Calculated properties

Within transition-state theory on rev-vdW-DF2//r2SCAN+rVV10, the etch step (*O)3Si(OH) + HF(g) → (*O)3SiF + H2O(g) (HF replacing OH) on amorphous SiO2 with 4.1 OH per nm² (at a site where one Si atom starts bonded to O at 1.60, O at 1.63, O at 1.64, O at 1.64 Å, 1.45 nm² cell) (remark: r2SCAN+rVV10 missed its lab check on barriers; one patch of a glass that a learned potential made; one site of one small amorphous model; the surface is metastable, as it has a lower form) is found to have a log10 of the reaction rate per free site (s⁻¹) from the gas at 1 Torr and 25 °C of -9.2, a log10 of the reaction rate per free site (s⁻¹) from the gas at 1 Torr and 250 °C of -4.2, a log10 of the reaction rate per free site (s⁻¹) from the gas at 1 Torr and 600 °C of -1.5, a log10 of the rate coefficient in s⁻¹ for crossing the activation barrier from the adsorbed state, 25 °C of -7.0, a log10 of the rate coefficient in s⁻¹ for crossing the activation barrier from the adsorbed state, 250 °C of 1.3 and a log10 of the rate coefficient in s⁻¹ for crossing the activation barrier from the adsorbed state, 600 °C of 5.7.
the reaction CH3C(CH2)CH3* → CH3C(CH)CH3* + H* on Al-terminated γ-TiAl(110) was studied in rev-vdW-DF2 (remark: not checked against measurements), where its ΔE of reaction with adsorbates at infinite separation equals -0.33 eV.
Within rev-vdW-DF2, the reaction iPr-amd* → CH3CH(CH3)NC(CH2)NCH(CH3)CH3* + H* on Ni/Si-terminated NiSi(111) (iPr-amd: N,N'-diisopropylacetamidinate) (remark: this method missed its lab check) is found to have an Ea from the adsorbed reactant of 1.34 eV.
Within PBE0-D3(BJ)//ωB97X-D3(BJ), the gas-phase formation of NbClF₄ and Al(CH₃)₂F from NbF₅ and Al(CH₃)₂Cl via ligand exchange (remark: not checked against measurements) is found to have an enthalpy of reaction at 298 K of 6.2 kJ mol⁻¹.
ion-pair production in the gas phase (e + RhI(CO)₃ → CO⁺ + RhI(CO)₂⁻ + e) was studied in ωB97M-V//ωB97X-D3(BJ) (remark: not checked against measurements), where its thermochemical threshold at 0 K equals 13.25 eV.
Within transition-state theory on rev-vdW-DF2//r2SCAN+rVV10, the reaction SiHCl3(g) → SiHCl2* + Cl* (dissociative adsorption) at two neighbouring atoms of a step's edge (bare Si and bare Si) on stepped Si(001)-(2×1) with nonrebonded SB steps, H-terminated except at the reaction site (4.73 nm² cell) (remark: r2SCAN+rVV10 missed its lab check on barriers; a higher saddle may lie on the way; a spin crossing wasn't calculated) is found to have a lg(k/s⁻¹), adsorbed state → TS, at 800 °C of 10.1 and a lg(k/s⁻¹), adsorbed state → TS, at 1000 °C of 10.4.
loss of one Cl atom from adsorbed SiCl₃CH₂CHCH₂ to the surface, forming SiCl₂CH₂CHCH₂* and Cl*, on Si-terminated NiSi₂(111) was studied in rev-vdW-DF2, where its TS Si···Cl distance (bond cleavage) equals 2.31 Å, its ν_imag of the transition state (magnitude, slab frozen) equals 121 cm-1, its net adsorbate charge at the transition state from Bader analysis equals -1.40 e and its ZPE difference between transition state and initial state equals -0.04 eV.
Se-site In in free-standing 2H-MoSe₂ single layer was studied in r2SCAN+rVV10 (remark: a lower bound, as the guest's own compounds aren't counted; not checked against measurements), where its ΔHf(q = 0), Mo-rich, In referenced to its elemental solid equals 1.90 eV and its ΔHf(q = 0), Se-rich, In referenced to its elemental solid equals 2.93 eV.
Within optB88-vdW//rev-vdW-DF2, the reaction cyclo[CH2CH2CH2CH2CH2CH2]* → cyclo[CH2CH2CH2CH2CH2CH]* + H* on Si-terminated hexagonal MoSi2(10-11) (remark: not checked against measurements) is found to have a ΔE of reaction with adsorbates at infinite separation of -0.21 eV.
Within HSE06-D3(BJ)//r2SCAN+rVV10, a neutral Al atom on Si's site in Si(001) surface with a 2×1 surface unit cell and Cl termination (2.36 nm² cell) (remark: r2SCAN+rVV10 missed its lab check; its electronic state is in doubt) is found to have an energy of the atom in the sixth layer relative to the ninth layer of -0.02 eV and a segregation energy from the ninth atomic layer to the top atomic layer, with that site's Cl gone to the gas as ½ Cl2 (negative if favourable) of 1.29 eV.
Within rev-vdW-DF2, the reaction RhCl2* + H* → RhCl* + HCl* on Rh(111) (remark: this method puts whole depositions too far uphill) is found to have a ΔE of reaction with adsorbates at infinite separation of 1.69 eV.
perovskite SrTiO₃:Ba (3 Ba_Sr per 4 f.u.) (lowest arrangement found, (001) film at 0% biaxial strain, space group Pm, pseudocubic axes a ≤ b, single domain at 0 K and fixed strain) was studied in DFT-PBEsol (remark: the same calculation in r2SCAN+rVV10 missed its lab check; for one orientation of the dopants; seems to include a switch that may be irreversible; the cell is polar, so this may be a frozen ferroelectric's response; omits the quantum motion that keeps real SrTiO3 non-polar), where its ΔD/(ε0 ΔE) normal to the film between E = ±1 MV/cm equals 280, its change in out-of-plane polarization from 0 to 1 MV/cm, for the stiffer sign of the field equals 5.42 μC cm⁻² and its capacitive energy density at 1 MV/cm (E ⊥ film plane, stiffer bias direction) equals 2.51 J/cm³.
Within transition-state theory on optB88-vdW//r2SCAN+rVV10, the reaction Mo(MeCp)(CO)2(NO) → Mo(MeCp)(CO)2(NO)* (between the inhibitors; Mo(MeCp)(CO)2(NO) = dicarbonyl(methylcyclopentadienyl)(nitrosyl)molybdenum) at a full inhibitor layer of bis(dimethylamino)dimethylsilane (bound by SiMe2(NMe2)2 → SiC4H12N* + C2H6N*; 1.1 per nm²) on TiN(100) (clean surface) (1.78 nm² cell, gas at 10 Pa) (remark: not checked against measurements; from a constrained structure, not a true saddle; its electronic state is in doubt; the top may be a constrained point on the way into the layer; with estimated vibrations) is found to have a log10[k(250 °C)/s⁻¹] for the adsorbed precursor state reacting of 2.5.
Cr diffusion along the Σ5 (310)[001] symmetric tilt grain boundary in fcc Au was studied in DFT-PBEsol (remark: the same calculation in r2SCAN missed its lab check; may depend on the cell's width), where its migration energy of the Cr–vacancy pair on Au sites along [001] equals 0.86 eV.
Within B3LYP-D4/C-PCM with no outer waters, aqueous [VF3(H2O)3]⁺ (octahedral, doublet) is found to have an O–H bond length of the H with the most positive partial charge of 0.975 Å, a ZPE of 214.9 kJ mol⁻¹ and a co-ordination number of the vanadium centre of 6.
An O atom (neighbours Ga at 1.84 Å (which has 4 O), Zn at 1.97 Å (4 O), In at 2.08 Å (3 O); 2.93 Å from the defect) at an O vacancy holding one H (charge -1; as H on metal; the missing O was bonded to 1 In and 3 Zn; nearest metals In at 1.6 Å, In at 1.8 Å, Zn at 2.0 Å, Zn at 3.6 Å and In at 3.9 Å) in a-InGaZnO₄ obtained at a quenching rate of 270 K ps⁻¹ was studied in DFT-r2SCAN (remark: such values missed their lab check; a learned potential made the glass; metals trap two of the electrons, and in HSE06 such forms are almost never as stable as charge +1; includes a lasting rearrangement of the glass), where its ¹⁷O quadrupole coupling constant (C_Q) equals 5.02 MHz and its electric-field-gradient (EFG) asymmetry η equals 0.53.
adsorbed Si₂Cl₆ on Si-terminated CoSi₂(111) carrying 2.7 pre-adsorbed Co per nm² (1.12 nm² cell) was studied in rev-vdW-DF2 (remark: this method missed its lab check on clean surfaces), where its chemisorption or physisorption energy (negative if bound) equals -1.09 eV.
Within transition-state theory on r2SCAN+rVV10 (no better than guessing on published processes), the initial uptake of isopropoxodimethylaluminium after the inhibitor acetic acid (100 Pa; a full layer wherever it stays) on clean Cu(111) vs. amorphous SiO₂ with 4.1 OH/nm² (precursor at 10 Pa) (remark: this method missed its lab check on sticking probabilities; first steps on ideal surfaces, not a film's selectivity; one patch of a glass that a learned potential made; the reference surface relaxed to a lower form; the slab has a lower form; this approach missed its lab check on selectivity; uptake on Cu(111) is rough; uptake on SiO2 may be too low) is found to have a log10 of the uptake rate ratio of Cu(111) to SiO₂ at 250 °C of -1.6.
Within rev-vdW-DF2, the elementary step CH₃C(CH)OH* + * → CH₂C(CH)OH* + H* on Ru(101̄5) (remark: not checked against measurements) is found to have a ΔE of reaction with adsorbates at infinite separation of -0.28 eV.
Within HSE06//r2SCAN+rVV10, the reaction F(g) → F(surface) on initially bare Si0.5Ge0.5(100), with buckled dimers (p(2×2)), after adsorbing 6.5 F per nm² (1.23 nm² cell) (remark: r2SCAN+rVV10 missed its lab check on metals; a rebuilt layer, which a real surface needn't reach; one random arrangement of the alloy) is found to have a mean ΔE_rxn from zero up to this coverage of -5.16 eV.
Within r2SCAN ΔSCF, Al on Ga's site next to F on O's site in beta-Ga2O3 [C2/m] (charge +1, on the Ga site with 6 O at 1.94 to 2.07 Å and the O site with 3 Ga at 1.84 to 1.94 Å, atom: Ga with 3 O at 1.80 to 1.82 Å and 1 F at 1.95 Å, 2.0 Å from the defect) (remark: such values missed their lab check, which had only other elements) is found to have a ΔEB(Ga 2p) relative to the same site in the perfect lattice of 1.04 eV, a Ga 2p core-level binding energy shift relative to the average over Ga sites in the perfect crystal of 1.09 eV, an initial-state contribution to the Ga 2p core-level shift relative to the same site in the perfect crystal of 0.96 eV and a final-state term of the Ga 2p CLS (referenced to the equivalent site in the defect-free bulk) of 0.08 eV.
Within HSE06 ΔSCF on r2SCAN geometries, an O atom (neighbours Ga at 1.77 Å (which has 3 O), Ga at 1.80 Å (4 O); 2.88 Å from the defect) at an O vacancy holding two H (charge 0; as two H on metals; the missing O was bonded to 2 Ga and 2 Zn; nearest metals Ga at 1.9 Å, Zn at 2.3 Å, Zn at 2.7 Å, Zn at 3.0 Å and Ga at 3.0 Å) in amorphous Ga-Zn oxide (Ga:Zn = 1:1) (remark: not checked against measurements; a learned potential made the glass) is found to have an O 1s XPS binding energy shift vs. the mean over O atoms in the defect-free film of -0.95 eV.
adsorbed layer of Br atoms on Si-terminated Mo₃Si(110) (1.35 nm² cell) was studied in r2SCAN+rVV10//rev-vdW-DF2 (remark: not checked against measurements; the surface itself rearranges; lies above a mixture of thinner and denser layers in rev-vdW-DF2), where its adlayer formation energy per adsorbate at 9.6/nm², with gas-phase Br₂ as the reference state equals -1.44 eV.
Within optB88-vdW//r2SCAN+rVV10, the reaction O-H* + HfCp2Me2 → O-Hf(C5H5)Me2* + CpH (HfCp2Me2 = bis(cyclopentadienyl)dimethylhafnium) at a full inhibitor layer of acetic acid (bound by AcOH + OH* → C2H3O2* + H2O; 6.7 per nm²), less one molecule per cell, on a-HfO₂ (6.7 OH/nm²) (1.19 nm² cell) (remark: not checked against measurements; a surface atom is drawn up, over an unknown barrier; one patch of a glass that a learned potential made) is found to have a reaction energy before product desorption, relative to the separated reactants of -0.92 eV and a reaction energy from the separated reactants to the separated products of -0.47 eV.